Computed values

3C-SiC in F$\bar{4}$3m, $\mathrm{Ge_{Si}}$, neutral, defect concentration 1 × 10²⁰ cm⁻³ / r2SCAN + T-matrix and Boltzmann transport (remark: this method missed its lab check) / mean phonon-defect scattering rate from the force-constant change alone (2 THz): 0.0015 ns⁻¹ / mean phonon-defect scattering rate from the force-constant change alone (3 THz): 0.010 ns⁻¹ / mean phonon-defect scattering rate from the force-constant change alone (4 THz): 0.048 ns⁻¹ / mean phonon-defect scattering rate from the force-constant change alone (6 THz): 0.53 ns⁻¹ / mean phonon-defect scattering rate from the force-constant change alone (8 THz): 4.7 ns⁻¹ / mean phonon-defect scattering rate from the force-constant change alone (12 THz): 5.9 ns⁻¹